DFT results

Q: What does ωB97M-V/C-PCM//B3LYP-D4 give for H3O⁺-mediated Ga–O bond hydrolysis in Ga(OH)2(H2O)–OGa(OH)2(H2O) (Ga2O3 cluster model) in aqueous solution (explicit solvation by 3 extra waters, 1 molar etchant, hydrolytic mechanism) (remark: this method missed its lab check; the change with temperature is unreliable; the metal has fewer neighbors than in many solids, so may react far more easily than its film; the metal may hold too few waters; ωB97M-V's barriers on metals are below measured ones; forms with a further bridge, which can be much lower, were left out)?
A: The common logarithm of the transition-state theory (TST) rate per bond per second in 1 molar etchant at 80 °C is 4.9 and the common logarithm of the transition-state theory (TST) rate per bond per second in 1 molar etchant at 160 °C is 6.2.

Q: What does r²SCAN+rVV10 give for the etch step *Ga + *OH + HF(g) + HF(g) → *Ga-F + HF(g) + H2O(g) (HF turning OH into H2O, with a second HF as the proton's relay) on (0001) surface of GaN with three quarters of the topmost gallium atoms capped by OH and the remainder by H2O (in-plane supercell area: 1.05 nm2) (remark: not checked against measurements; a higher saddle may lie on the way; the polar slab has an unscreened field; the saddle covers only a later part of the step; the saddle may be that of another motion; the surface is metastable, as it has a lower form)?
A: The E_a from an intermediate is 0.37 eV, the transition state energy with respect to the separated reactants is -1.17 eV and the effective barrier including desorption, defined as the largest rise from any state to a later state is 1.32 eV.

Q: What does harmonic transition-state theory on optB88-vdW//rev-vdW-DF2 give for the reaction Al(C2H5)(Cp)* → Al(Cp)* + C2H5* on Al-terminated Ni2Al3(10-11) (remark: the same calculation in rev-vdW-DF2 missed its lab check on barriers; the barrier may be far too high, as the path may not begin at the reactant's lowest pose)?
A: The log10(k_rev/s⁻¹) at 300 °C, per site at unit coverages is 4.7.

Task: estimate the r²SCAN+rVV10 result for the band of the Mo-N stretch of N bonded to C and Mo (mixed with the C-N stretch of N bonded to C and Mo; bend of NH bonded to Mo and Si; one mode per cell) at the reacting site after the step N-H* + Mo(NtBu)2(NMe2)2 → N-Mo(NtBu)2(NMe2)* + HNMe2 on β-Si3N4(0001) covered with NH2 (6.0 nm⁻²) and NH (6.0 nm⁻²) (slab model with a cell area of 1.5 nm²) (remark: not checked against measurements; the product may have lower forms).
Answer: infrared intensity I_⊥ (per cell, field perpendicular to the surface plane) 31 km/mol